Q: What does hybrid DFT (HSE06) give for a (010)-oriented surface of BaWN3 [No. 12] (3.9 Å slab)?
A: The computed min. direct gap is 1.597 eV.

Q: What does rMS-RPBEl give for a (11-20)-oriented surface of Ga4BP5 [No. 160] (7.4 Å slab)?
A: The computed min. direct gap is 1.454 eV.